First-principles data

Q: What does one-shot HSE06 on r2SCAN+rVV10 orbitals and geometries give for a vacuum-separated Hf<sub>0.5</sub>Zr<sub>0.5</sub>O<sub>2</sub> (111) slab containing 5 cation layers and constructed from the monoclinic structure (space group P21/c) (1×2 slab model, Hf and Zr on alternating atomic planes, nothing adsorbed) (remark: not checked against measurements; the k-mesh can miss a band edge)?
A: The electron affinity (from the bulk band edge, mean of both faces) is 2.56 eV.

Task: estimate the r2SCAN+rVV10 result for a freestanding HfO<sub>2</sub> membrane with (111) faces and 5 cation layers, derived from the polar oIII polymorph (Pca2_1) (polar c axis, 1×2 supercell, 1 OH⁻ adsorbed on the positive surface and as many H⁺ on the negative surface per 90 Å² cell) (remark: not checked against measurements; sensitive to the arrangement of H; the k-mesh can miss a band edge).
Answer: electron affinity (from the bulk band edge, polarization's positive face) 1.64 eV and electron affinity (from the bulk band edge, polarization's negative face) 2.55 eV

Task: estimate the r2SCAN+rVV10 result for a vacuum-separated ZrO<sub>2</sub> (010) slab containing 2 cation layers and constructed from the monoclinic structure (space group P21/c) (without adsorbed species) (remark: not checked against measurements; it may have no barrier to the lower form; only metastable; the k-mesh can miss a band edge).
Answer: electron affinity (from the bulk band edge, face with the higher vacuum level) 3.44 eV and electron affinity (from the bulk band edge, face with the lower vacuum level) 3.40 eV